DFT results

r2SCAN meta-GGA predicts that ZrIn$_2$ in I4$_1$/amd (r2SCAN structure) has a Sharvin conductance per unit area through the (001) plane of 0.264 ×10¹⁵ S/m², a Sharvin conductance per unit area through the (100) plane of 0.336 ×10¹⁵ S/m², a Sharvin conductance per unit area through the (110) plane of 0.337 ×10¹⁵ S/m², a Sharvin conductance per unit area through the (101) plane of 0.333 ×10¹⁵ S/m² and a Sharvin conductance per unit area through the (111) plane of 0.336 ×10¹⁵ S/m².
DFT (PBEsol) gives Cu3Ti-type Cu$_3$Sn (with the a axis shorter than b) (remark: not checked against measurements) a Sharvin conductance per unit area through the (001) plane of 0.740 ×10¹⁵ S/m², a Sharvin conductance per unit area through the (100) plane of 0.755 ×10¹⁵ S/m², a Sharvin conductance per unit area through the (010) plane of 0.811 ×10¹⁵ S/m², a Sharvin conductance per unit area through the (110) plane of 0.803 ×10¹⁵ S/m², a Sharvin conductance per unit area through the (101) plane of 0.792 ×10¹⁵ S/m² and a Sharvin conductance per unit area through the (011) plane of 0.766 ×10¹⁵ S/m².
LAK predicts that YRu$_4$Sn$_6$ in I$\bar{4}$2m (r2SCAN structure) has a Sharvin conductance per unit area through the (001) plane of 0.199 ×10¹⁵ S/m², a Sharvin conductance per unit area through the (100) plane of 0.180 ×10¹⁵ S/m², a Sharvin conductance per unit area through the (110) plane of 0.170 ×10¹⁵ S/m², a Sharvin conductance per unit area through the (101) plane of 0.191 ×10¹⁵ S/m² and a Sharvin conductance per unit area through the (111) plane of 0.183 ×10¹⁵ S/m².
LAK gives Ca$_2$Cu in Pnma (r2SCAN structure, axes b < a < c) (remark: without dispersion, so weakly bound layers or chains may lie too far apart) a Sharvin conductance per unit area through the (111) plane of 0.412 ×10¹⁵ S/m².
r2SCAN meta-GGA predicts that rutile niobium(IV) oxide (r2SCAN structure) (remark: the lattice has imaginary phonons at 295 K in one or more functionals) has a Sharvin conductance per unit area through the (001) plane of 0.927 ×10¹⁵ S/m², a Sharvin conductance per unit area through the (100) plane of 0.450 ×10¹⁵ S/m², a Sharvin conductance per unit area through the (110) plane of 0.428 ×10¹⁵ S/m², a Sharvin conductance per unit area through the (101) plane of 0.859 ×10¹⁵ S/m² and a Sharvin conductance per unit area through the (111) plane of 0.808 ×10¹⁵ S/m².
DFT (PBEsol) gives C15 ScIr$_2$ in Fd$\bar{3}$m (r2SCAN structure) (remark: the lattice has imaginary phonons at 295 K in one or more functionals) a Sharvin conductance per unit area through the (001) plane of 0.391 ×10¹⁵ S/m², a Sharvin conductance per unit area through the (110) plane of 0.372 ×10¹⁵ S/m² and a Sharvin conductance per unit area through the (111) plane of 0.373 ×10¹⁵ S/m².
LAK gives HfCuGe$_2$ in P4/nmm (r2SCAN structure) a Sharvin conductance per unit area through the (001) plane of 0.416 ×10¹⁵ S/m², a Sharvin conductance per unit area through the (100) plane of 0.613 ×10¹⁵ S/m², a Sharvin conductance per unit area through the (110) plane of 0.559 ×10¹⁵ S/m², a Sharvin conductance per unit area through the (101) plane of 0.594 ×10¹⁵ S/m² and a Sharvin conductance per unit area through the (111) plane of 0.558 ×10¹⁵ S/m².
r2SCAN meta-GGA gives CaAl$_2$Ge$_2$ in P$\bar{3}$m1 (r2SCAN structure) (remark: its Fermi surface is small, so slight doping could change this greatly) a Sharvin conductance per unit area through the (0001) plane of 0.0212 ×10¹⁵ S/m², a Sharvin conductance per unit area through the (10$\bar{1}$0) plane of 0.0386 ×10¹⁵ S/m², a Sharvin conductance per unit area through the (11$\bar{2}$0) plane of 0.0391 ×10¹⁵ S/m² and a Sharvin conductance per unit area through the (10$\bar{1}$1) plane of 0.0362 ×10¹⁵ S/m².
LAK gives Ti2InC in P63/mmc (r2SCAN structure) a Sharvin conductance per unit area through the (0001) plane of 0.138 ×10¹⁵ S/m², a Sharvin conductance per unit area through the (10$\bar{1}$0) plane of 0.471 ×10¹⁵ S/m², a Sharvin conductance per unit area through the (11$\bar{2}$0) plane of 0.442 ×10¹⁵ S/m² and a Sharvin conductance per unit area through the (10$\bar{1}$1) plane of 0.466 ×10¹⁵ S/m².
LAK predicts that NiPdTe in Pnma (r2SCAN structure, axes b < c < a) has a Sharvin conductance per unit area through the (111) plane of 0.498 ×10¹⁵ S/m².
HSE06 hybrid DFT gives RbCu4Se3 in P4/mmm (r2SCAN structure) a Sharvin conductance per unit area through the (001) plane of 0.0784 ×10¹⁵ S/m², a Sharvin conductance per unit area through the (100) plane of 0.271 ×10¹⁵ S/m², a Sharvin conductance per unit area through the (110) plane of 0.258 ×10¹⁵ S/m², a Sharvin conductance per unit area through the (101) plane of 0.259 ×10¹⁵ S/m² and a Sharvin conductance per unit area through the (111) plane of 0.252 ×10¹⁵ S/m².
HSE06 hybrid DFT predicts that Na$_2$CdPb in F$\bar{4}$3m (r2SCAN structure) has a Sharvin conductance per unit area through the (001) plane of 0.129 ×10¹⁵ S/m², a Sharvin conductance per unit area through the (110) plane of 0.123 ×10¹⁵ S/m² and a Sharvin conductance per unit area through the (111) plane of 0.121 ×10¹⁵ S/m².